GGA-PBEsol gives ordered Sn1.5Si3.5C (No. 156) a lattice constant a of 3.915 Å, a lattice constant c of 18.93 Å, a density of 3.811 g/cm³, a mean distance to the nearest neighbour of 2.253 Å, a shortest distance from Sn to its first shell of neighbours of 2.130 Å and a longest distance from Sn to its first shell of neighbours of 2.589 Å.